amorphous InGaZnO_x (In/Ga/Zn molar ratio 4/1/1), 48 In atoms, defect-free, quenched sample 7; r²SCAN (remark: not checked against measurements; a learned potential made the glass); mean initial-state In 1s binding-energy shift (of the 6 bonded to 4 O, relative to the mean of all) 0.12 eV; mean initial-state In 1s binding-energy shift (of the 15 bonded to 5 O, relative to the mean of all) 0.04 eV; mean initial-state In 1s binding-energy shift (of the 26 bonded to 6 O, relative to the mean of all) -0.05 eV